Calculated properties

r2SCAN meta-GGA run on La1 O4 V1 [#125], temperature: 300 K finished: phononic part of the thermal conductivity for heat flow along the crystallographic a axis = 5.9 W/(m K), lattice thermal conductivity along the b axis = 5.9 W/(m K), lattice thermal conductivity κ_l in the c direction = 6.8 W/(m K)
r2SCAN meta-GGA run on Ba1 O3 Si1 [#15], temperature: 300 K finished: lattice contribution to the thermal conductivity = 2.7 W/(m K), phonon thermal conductivity of the isotopically pure crystal = 2.7 W/(m K), κ_ph with boundary scattering for 100 nm grains = 1.8 W/(m K), lattice thermal diffusivity (D_lat) = 1.6 mm²/s, isochoric heat capacity Cv = 1.72 MJ/(m³ K), heat-capacity-weighted anharmonic phonon linewidth as a percentage of frequency = 2.1